First-principles data

Formula, Space group, Method, Result, experiment
CsThIr₃Si₃, P4/nmm, r2SCAN+rVV10, crystal density 8.98 g/cc; crystal binding energy relative to isolated atoms 6.44 eV/atom; density of states at the Fermi level 0.352 per eV per atom, -
CsYCdSe₃, Cmcm, r2SCAN+rVV10, crystal density 5.09 g/cc; formation energy with respect to competing phases -7 meV per atom; crystal binding energy relative to isolated atoms 4.04 eV/atom, "density = 5.114 g/cm³ (orthorhombic, 153 K, calculated from X-ray cell)"